DFT results

We ran DFT-r2SCAN on Al$_6$NP$_4$As (P3m1) (under 2 GPa) and found that its median ħω of optical transitions is 5.452 eV.
We ran r2SCAN+rVV10 on BaSrAgBi (F-43m) and found that its median ħω of optical transitions is 0.940 eV.
When α-trilithium nitride is calculated with mBJ, the median ħω of optical transitions is 4.967 eV.
When CdGeZn$_2$O$_4$ (P2/m) is calculated with DFT-PBEsol, the median ħω of optical transitions is 4.762 eV and the harmonic average of the effective mass of holes over crystal directions is 0.646 m_0.